DFT results

DFT (r2SCAN) run on PtAgCs2Cl5 [P4/mmm] finished: ρ = 4.57 g/cm3, formation energy with respect to competing phases = 12 meV per atom, cohesion energy = 3.23 eV per atom
r2SCAN+D4 run on S2O7I3Cl3 [P1] finished: atomic volume = 24.1 Å³/atom
r2SCAN+rVV10 with independent particles and G0W0's gap run on spinel In2MgSe4, gap: G0W0, wavelength: 480, thickness: 500 finished: spread of the absorption onset energy E_onset between polarisations = 0.00 eV, optical absorption coefficient α at 480 nm = 2.81 per μm, theoretical maximum solar cell efficiency for a film 500 nm thick = 11.8 %, independent-particle electronic dielectric constant = 6.66
hybrid DFT (HSE06) run on SrTlF3 [P4/nmm] finished: theoretical energy gap = 4.58 eV
DFT (r2SCAN) run on TiCu4Te4 [P-43m] finished: atomic volume = 23.8 Å³/atom
DFT-PBE run on Ni2Co2LaB4 [P-4] finished: E_form = -0.41 eV per atom
DFT-PBE run on CrHS2 [I41md] finished: ρ = 2.96 g/cm3, formation energy with respect to competing phases = 56 meV per atom, cohesion energy = 3.59 eV per atom
DFT-PBE run on Mn3NaCs2F12 [C2/m] finished: atomic volume = 18.3 Å³/atom